{"formula": "NH adsorbed on Ru(10-15) precovered with 8.9 NH per nm²", "case": "1.35 nm² cell", "xc": "rev-vdW-DF2", "remark": "the layer rearranges into a higher form than its reference, and a lower one may exist", "d(N_ads–Ru_surf), shortest [Å]": 1.98, "N–H bond distance in the adsorbate [Å]": 1.03}